DFT results

Compound	Space group	Case	Method	Result
NaV11Ga8C4	C2	no spin	DFT-r2SCAN	density 6.68 g/cm³; cohesive energy 4.72 eV/atom; states at Fermi level 0.536 per eV per atom
Ta$_{5}$Mo	No. 123	(103) face	DFT (LDA)	surface energy 2.8 J/m²